- orthorhombic FePI in No. 31, neutral iron-on-phosphorus antisite (FeP), 24-atom supercell: DFT-PBEsol mean radial shift ⟨Δr⟩ of the defect's first neighbours (negative if inward) 0.054 Å, largest host-atom relaxation distance 0.080 Å
- rhombohedral silver tantalum oxide AgTaO3 in No. 167, substitutional molybdenum on the tantalum site (MoTa), 1 in every 8 substituted: r²SCANh computed largest spacing between adjacent energy levels near the Fermi level 1.641 eV, computed highest occupied to lowest unoccupied eigenvalue gap 0.000 eV
- LiSbSe2 in P21/m, Ge substituting for Sb, 25% Ge: PBE+D3 (remark: doubtful: the moment doesn't fit the electron count, so bands are partly filled on this k-mesh) total magnetic moment per cell 0.694 μB, largest atomic spin magnetic moment 0.072 μB
- hexagonal BN in No. 187, two-dimensional (2D) nanosheet, number of layers: 2: rVV10 (remark: doubtful) E_vac − E_VBM 5.90 eV
- rhombohedral ordered AlAs0.25Sb0.75(11-20) slab in No. 160, d_slab = 6.4 Å: DFT-PBEsol E_vac − E_VBM 4.94 eV
- hexagonal ordered Ge1.5Si1.5N4 in No. 174, neutral vacant nitrogen site (VN) (next to 3 Si), vs. pure elements, 28 atoms/cell: MACE-MPA-0 (machine-learned potential) formation energy 4.49 eV
- orthorhombic ordered Mo0.5W0.5Si2 in No. 65: DFT-PBE (remark: doubtful: it includes the strain energy of another functional's geometry) ΔEf -0.41 eV/atom
- orthorhombic lanthanum yttrium nickel carbide LaYNi2C4 in No. 25, neutral vacant yttrium site (VY), 32-atom supercell: DFT-PBE density of states within about 0.4 eV of the Fermi energy 0.318 states/eV per atom
- tetragonal ordered In0.2Ga0.4Al0.4As(100) slab in No. 119, d_slab = 6.1 Å: DFT-PBEsol mean distance to the closest neighbouring atom 2.476 Å, vertical distance between the film's topmost and bottommost nuclei 4.719 Å, min. internuclear distance 2.442 Å
- tetragonal Li4NH(110) slab in No. 88, d_slab = 8.5 Å: PBE+D2 (remark: doubtful: it includes the strain energy of another functional's geometry) surface energy σ 1.08 J m-2
- rhombohedral Cd2AsPSe6 in No. 146, two-dimensional (2D) nanosheet, thickness 1 layer: DFT (LDA) (remark: doubtful) E_vac − E_CBM 5.14 eV
- rhombohedral GeBi2Te4 in No. 166, two-dimensional (2D) nanosheet, thickness 1 layer: DFT-PBE (remark: doubtful: it includes the strain energy of another functional's geometry) ΔEf -0.18 eV/atom
- CdBiS2Br in C2/m, (100) surface, 13.2 Å film: DFT-PBE E_vac − E_CBM 4.29 eV
- SnPtS4 in P2/m: PBE+D3(BJ) computed largest spacing between adjacent energy levels near the Fermi level 0.748 eV, computed highest occupied to lowest unoccupied eigenvalue gap 0.748 eV
- monoclinic ordered Hf0.25Zr0.25Ti0.5Si2 in No. 8: DFT-PBEsol density of states within about 0.4 eV of the Fermi energy 0.271 states/eV per atom, ΔH_mix relative to HfTiSi4 (Amm2) and ZrTiSi4 (Amm2) 0.120 meV per atom
- trigonal ordered Cd0.5Zn0.5S0.5Se0.5 in No. 156, substitutional phosphorus on the selenium site (PSe) (next to 1 Cd and 3 Zn), 1 in every 8 substituted: DFT (LDA) unit-cell edge length a 3.954 Å, lattice parameter c 13.31 Å, mean distance between the dopant and its 4 nearest neighbours 2.329 Å, relative variation of the volume per atom -1.233 %
- Al2NP in P3m1, O substituting for N, 1 in 9: DFT-PBEsol (remark: doubtful) substitution energy -1.70 eV
- monoclinic ordered Hf0.75Ti0.25Se2 in No. 12: PBE+D3(BJ) unit-cell edge length a 13.63 Å, b-axis lattice constant 3.668 Å, lattice parameter c 12.68 Å, density 7.192 g/cm³, mean distance to the closest neighbouring atom 2.621 Å, lattice parameter β (conventional cell) 117.8 °
- trigonal tungsten molybdenum tantalum nitride W2MoTaN4 in No. 156: DFT (r2SCAN) computed E_gap 0.00 eV
- α-Al2O3 in R-3c, (0001) surface, 8.8 Å film: PBEsol+D3(BJ) (remark: doubtful: it includes the strain energy of another functional's geometry) surface energy σ 2.37 J m-2; vs experiment: Al2O3 (R-3c): mean surface energy = 1 J/m² (from equilibrium with liquid nickel, sessile drop)
- hexagonal ordered ZnS0.5Se0.5 in No. 186: DFT-PBEsol unit-cell edge length a 3.878 Å, lattice parameter c 12.72 Å, density 4.847 g/cm³, mean distance to the closest neighbouring atom 2.346 Å, min. internuclear distance 2.312 Å
- hexagonal ordered Mg0.5Zn0.5Se(10-10) slab in No. 186, d_slab = 3.6 Å: PBE0@PBE computed E_gap 4.21 eV
- hexagonal ordered Hf0.5Zr0.5N(11-20) slab in No. 187, d_slab = 9.4 Å: DFT-PBEsol work function φ 3.86 eV
- orthorhombic tantalum tungsten molybdenum phosphide TaWMo2P4 in No. 25, substitutional arsenic on the phosphorus site (AsP) (next to 2 Mo and 4 W), with 25% arsenic and -0.8% equibiaxial strain parallel to (001) in the ordered crystal's frame: rev-vdW-DF2 density of states within about 0.4 eV of the Fermi energy 0.376 states/eV per atom
- strontium iron oxide Sr2FeO4, (001) thin film, thickness: approx. 12 Å, indexing: ordered cell, substitution: Pb for outermost Sr: DFT-PBEsol net magnetic moment μ 0.47 Bohr magnetons per atom
- tetragonal copper indium oxide CuIn2O4 in No. 141, substitutional cobalt on the indium site (CoIn), 1 in every 8 substituted: DFT-PBEsol density of states within about 0.4 eV of the Fermi energy 0.544 states/eV per atom, spin polarisation of the electronic states near the Fermi level -65.50 %, total magnetic moment per cell 4 μB, largest atomic spin magnetic moment 0.634 μB
- trigonal vanadium selenide VSe2 in No. 164, neutral vacant vanadium site (Va_V), 24-atom simulation cell, +1.5% equibiaxial strain parallel to (0001): PBE+D3(BJ) density of states within about 0.4 eV of the Fermi energy 0.651 states/eV per atom, spin polarisation of the electronic states near the Fermi level 5.97 %, total magnetic moment per cell 2.428 μB, largest atomic spin magnetic moment 0.593 μB
- orthorhombic cadmium tin oxide Cd2SnO4(010) slab in No. 55, d_slab = 5.0 Å: PBE+D3(BJ) E_vac − E_VBM 5.63 eV
- RbKCl2 in R-3m, (11-20) surface, 6.8 Å film: PBE+D3(BJ) E_vac − E_CBM 1.49 eV
- willemite-II Si3N4, neutral vacant nitrogen site (VN), 56-atom supercell: DFT (r2SCAN) total magnetic moment per cell 1 μB, largest atomic spin magnetic moment 0.050 μB
- Sr2H3I in P-3m1, neutral I vacancy, 24-atom cell, from the pure elements: DFT-PBE formation energy 3.50 eV
- β-TaNO(001) slab, d_slab = 7.6 Å: DFT (LDA) mean distance to the closest neighbouring atom 1.948 Å, vertical distance between the film's topmost and bottommost nuclei 7.242 Å, min. internuclear distance 1.902 Å